| Formula | Symmetry | Theory | Result |
|---|---|---|---|
| La₂MgZn₄Ga₃ | P4̄m2 | r2SCAN | interband imaginary permittivity ε″ at 3 eV 15; interband imaginary permittivity ε″ at 5 eV 7.6 |
| Ta₃VRu₂ | P4/mmm | r2SCAN | interband imaginary permittivity ε″ at 0.5 eV 56; interband imaginary permittivity ε″ at 0.75 eV 42; interband imaginary permittivity ε″ at 1 eV 46; interband imaginary permittivity ε″ at 1.25 eV 48; interband imaginary permittivity ε″ at 1.5 eV 39; interband imaginary permittivity ε″ at 2 eV 27 |
| rock-salt TbS | - | r2SCAN | interband imaginary permittivity ε″ at 0.5 eV 4.4; interband imaginary permittivity ε″ at 0.75 eV 1.9; interband imaginary permittivity ε″ at 1 eV 1.2; interband imaginary permittivity ε″ at 1.25 eV 1.2; interband imaginary permittivity ε″ at 1.5 eV 1.1; interband imaginary permittivity ε″ at 2 eV 0.97 |
| LaY₂AlO | P4/mmm | r2SCAN | interband imaginary permittivity ε″ at 3 eV 8.2; interband imaginary permittivity ε″ at 5 eV 4.8 |
| La₆As₂P₃S | C2/m | r²SCAN+rVV10 | interband imaginary permittivity ε″ at 0.5 eV 0.64; interband imaginary permittivity ε″ at 0.75 eV 0.23; interband imaginary permittivity ε″ at 1 eV 0.24; interband imaginary permittivity ε″ at 1.25 eV 1.4; interband imaginary permittivity ε″ at 1.5 eV 4.2; interband imaginary permittivity ε″ at 2 eV 6.9 |
| BaSrBi | F4̄3m | r²SCAN+rVV10 | interband imaginary permittivity ε″ at 3 eV 11; interband imaginary permittivity ε″ at 5 eV 5.7 |
| Sr₂IrGe | Amm2 | r2SCAN | interband imaginary permittivity ε″ at 0.5 eV 20; interband imaginary permittivity ε″ at 0.75 eV 18; interband imaginary permittivity ε″ at 1 eV 14; interband imaginary permittivity ε″ at 1.25 eV 15; interband imaginary permittivity ε″ at 1.5 eV 16; interband imaginary permittivity ε″ at 2 eV 16 |
| Ti₂Nb₃Mo₄ | P3̄m1 | r2SCAN | interband imaginary permittivity ε″ at 3 eV 20; interband imaginary permittivity ε″ at 5 eV 16 |
| Ba₂PdAl | R3m | r²SCAN+rVV10 | interband imaginary permittivity ε″ at 0.5 eV 37; interband imaginary permittivity ε″ at 0.75 eV 28; interband imaginary permittivity ε″ at 1 eV 31; interband imaginary permittivity ε″ at 1.25 eV 31; interband imaginary permittivity ε″ at 1.5 eV 18; interband imaginary permittivity ε″ at 2 eV 7.9 |
| ZrRh₄Al₃ | R3̄m | r2SCAN | interband imaginary permittivity ε″ at 0.5 eV 35; interband imaginary permittivity ε″ at 0.75 eV 24; interband imaginary permittivity ε″ at 1 eV 20; interband imaginary permittivity ε″ at 1.25 eV 18; interband imaginary permittivity ε″ at 1.5 eV 16; interband imaginary permittivity ε″ at 2 eV 18 |
| Sc₂CuGa₃ | Pmm2 | r2SCAN | interband imaginary permittivity ε″ at 3 eV 14; interband imaginary permittivity ε″ at 5 eV 12 |
| ordered In₀.₅Al₀.₅Se | I4/mcm | r²SCAN+rVV10 | interband imaginary permittivity ε″ at 0.5 eV 14; interband imaginary permittivity ε″ at 0.75 eV 8.2; interband imaginary permittivity ε″ at 1 eV 5.1; interband imaginary permittivity ε″ at 1.25 eV 3.8; interband imaginary permittivity ε″ at 1.5 eV 3.1; interband imaginary permittivity ε″ at 2 eV 2.7 |